DFT results

## KBiSeTe [R3m], (11-20) surface, 6.6 Å slab
HISS+SOC results
calculated lowest direct bandgap: 1.027 eV

## RhTeBr [P21/m], isolated sheet, 1-layer
rVV10 results
calculated lowest direct bandgap: 0.709 eV

## KAu3Sn3 [Pmmn], (1 0 0) surface, 4.7 Å slab
HSE12s results
remark: doubtful: the gap is so narrow that the bands may be crossed or inverted
calculated lowest direct bandgap: 0.209 eV

## Cs2Li3I5 [C2/m]
LDA results
calculated lowest direct bandgap: 3.641 eV